DFT results

| compound | theory | log10(ρc [Ω·cm²]) |
|---|---|---|
| B substituting for Si in plane 5 (site 1, 4 Si neighbors) at the a-Ti$_{0.50}$Si$_{0.50}$/Si interface, sample 14 | a tunnelling model on r2SCAN (VASP, relaxed) | -9.39 |